Cu3AsSe4 (No. 215)
functional: DFT (r2SCAN)
density of states within about 0.2 eV of the Fermi energy: 0.371 states/eV per atom